BeO (F-43m) was studied in r²SCAN, where its energy of formation equals -2.97 eV/atom. As measured, BeO (wurtzite, P63mc) has a formation enthalpy of -609.6 kJ/mol (298 K).